According to transition-state theory on r2SCAN+rVV10, a Ti monomer on Au(100) (remark: this method missed its lab check on barriers; the adatom is metastable, as it's lower once it enters or rearranges the surface; functionals disagree on its spin; the prefactor is assumed, and may be tenfold off; only a scale, as the barrier is under 3 kT) has a rate constant kex(400 °C) per path for exchange with a surface atom of 4e+11 s⁻¹.